DFT results

formula  symmetry  system  method  result
CdHgSSe  P3m1  -  Stillinger-Weber (force field)  lowest optical phonon at the zone centre (negative if imaginary) 38.79 cm⁻¹
Ta4Co7Ge6 (tantalum cobalt germanide)  Im-3m  -  MACE-MPA-0 (machine-learned potential)  longitudinal speed of sound in a polycrystal 5.417 km/s; transverse speed of sound in a polycrystal 2.978 km/s; elastic Debye temperature 415.5 K
lithium metaniobate (LiNbO3)  C2/m  (001)-plane biaxial strain: -1%  PBE  longest distance from O to its first shell of neighbours 2.073 Å; strain normal to the (001) plane -0.613 %
Cd4HgSe5 (cadmium mercury selenide)  P3m1  +2.4% (0001) biaxial strain, out-of-plane dimension fixed  Stillinger-Weber (force field)  energy relative to the unstrained cell 12.32 meV/atom; mean in-plane stress, positive in tension 2.837 GPa
WIrO4 (tungsten iridium oxide)  Pmmm  +1% strain applied along the [100] axis  PBE  calculated band gap 0.0 eV
Ca3HgCu2O6  P2/m  -  PBE+D3(BJ)  density of states within about 0.4 eV of the Fermi level 0.144 states/eV per atom
intermetallic CuCoPtNi  Pmmm  -  PBE  calculated band gap 0.0 eV
B2TaNbO8  I-4m2  +2% uniaxial strain along [110]  LDA  volume 9 Å³ per atom